First-principles data

crystal & symmetry & system & method & remark & result \\
\hline
gaseous Cu(acac)2 & - & name: bis(acetylacetonato)copper & binary-encounter-Bethe (BEB) theory on Hartree-Fock orbitals with an ωB97M-V threshold & not checked against measurements; Hartree-Fock's electronic state may differ from DFT's & total electron ionization cross section at 70 eV 29.0 Å²; total electron ionization cross section at 100 eV 29.3 Å²; total electron ionization cross section at 200 eV 24.6 Å²; total electron ionization cross section at 500 eV 15.3 Å²; total electron ionization cross section at 1000 eV 9.50 Å² \\
clean Mo(110) surface & - & C atom (bonded to 3 H and C; one of 3 alike) of intact adsorbed NEt3, coverage 0.89 per nm² & r2SCAN ΔSCF on r2SCAN+rVV10 geometries & not checked against measurements & initial-state part of the C 1s shift (relative to C bonded to 3 H and C in gaseous NEt3, after adding the adsorbate-free surface's work function) 1.79 eV \\
CaRh2Si2 & I4/mmm & r2SCAN structure & hybrid DFT (HSE06) & - & ballistic conductance per unit area across the (001) plane 0.535 ×10¹⁵ S/m²; ballistic conductance per unit area across the (100) plane 0.408 ×10¹⁵ S/m²; ballistic conductance per unit area across the (110) plane 0.400 ×10¹⁵ S/m²; ballistic conductance per unit area across the (101) plane 0.428 ×10¹⁵ S/m²; ballistic conductance per unit area across the (111) plane 0.409 ×10¹⁵ S/m² \\
process GeClI$_{3}$(g) + e⁻ → GeClI$_{2}$(g) + I⁺(g) + 2e⁻ & - & - & CCSD(T)//ωB97X-D3(BJ) & not checked against measurements & thermodynamic energy threshold E$_{thr}$ at 0 K 12.59 eV \\
the gas-phase protolysis WCl5 + CH3CH(CH3)OH → W(CH3CH(CH3)O)Cl4 + HCl & - & - & PBE0-D3(BJ)//ωB97X-D3(BJ) & the same calculation in ωB97M-V missed its lab check on transition metals' reaction enthalpies; strong spin-orbit coupling is left out & molar reaction enthalpy Δ$_{r}$H at T = 298 K -50.0 kJ mol⁻¹ \\
amorphous Si$_{3}$N$_{4}$ surface with 4.3 F atoms and 4.3 NH groups per nm² & - & reaction N-H* + HfCp(NMe2)3 → N-Hf(C5H5)(NMe2)2* + HNMe2 (HfCp(NMe2)3 = (cyclopentadienyl)tris(dimethylamido)hafnium), 1.16 nm² cell & r2SCAN+rVV10 & crowded by its periodic images; one patch of a glass that a learned potential made; other bonds change too; the slab has a lower form & Bader partial charge on the reacting H atom in the transition-state structure 0.47 e; Bader partial charge on the reacting Hf atom in the transition-state structure 2.39 e \\
InGaZnO4 (R3m) with Ge on 6.25% of the In sites (7.7×10²⁰ cm⁻³) & - & crystal with Ga and Zn in separate layers, periodic array of neutral dopants, at the undoped r2SCAN lattice, no spin-orbit coupling & TASK on r2SCAN geometries & not checked against measurements & ε$_{F}$ − ε$_{c}$ 0.913 eV \\
cubic copper & Fm$\bar{3}$m, No. 225 & substrate-free layer, 1.24 nm thick, parallel to the (111) plane, 6 atomic layers, with 9 H atoms/nm² adsorbed in an ordered layer on the top face, 300 K, current along [10-1] & PBEsol on rescaled r2SCAN geometries & not checked against measurements & conductance per unit width in the ballistic limit 13.6 G₀/nm; conductance per unit cross-section in the ballistic limit 0.855 ×10¹⁵ S/m²; area-normalized ballistic conductance relative to bulk 0.722; bulk-normalized conductivity (CRTA, same τ as bulk) 0.513; ballistic conductance normalised by that of the bare film for the same transport direction 0.702 \\